LaAl2Si2 (space group P-3m1) (+1% biaxial strain in the (0001) plane) was studied in PBEsol+D3, where its volume equals 21 A^3/atom.